{"compound": "monoclinic Rb2ZrBr4F2", "space_group": "C2/m, #12", "method": "r2SCAN+rVV10 shifted to the HSE06 gap", "index of refraction at 589 nm along a principal axis tilted 11° from a": 1.68, "refractive index at 589 nm for light polarized along b": 1.85, "principal index of refraction at λ = 589 nm with vibration direction 52° from c": 1.86}
{"compound": "EuCuTeF", "space_group": "P4/nmm", "method": "r2SCAN meta-GGA", "magnetic moment on the europium atom [μ_B]": 6.76}